When the S-C pair ($\mathrm{S_{C}}$–$\mathrm{C_{i}}$) in 4H-SiC (4H polytype, charge +1, spin 1/2, on the hexagonal site of C, about C1 symmetry, nucleus: Si with 4 C at 1.73 to 1.89 Å, 1.73 Å from the atom with the most spin) is calculated with HSE06 hybrid DFT, the N↑ − N↓ in the atom's Voronoi cell is 0.020 electrons, the PAW-sphere s spin population of the atom is -0.003 electrons, the p-orbital spin population in the atom's PAW sphere is -0.008 electrons and the d-projected spin magnetization within the atom's PAW sphere is 0.016 electrons. When the Si-Sn pair ($\mathrm{Si_{Hf}}$–$\mathrm{Sn_{Hf}}$) in baddeleyite-type HfO$_2$ (charge +1, spin 1/2, about C1 symmetry, nucleus: Sn with 6 O at 1.99 to 2.11 Å, part of the defect, 4.86 Å from the atom with the most spin) is calculated with DD-PBE0 on HSE06 geometries, the N↑ − N↓ in the atom's Voronoi cell is 0.000 electrons.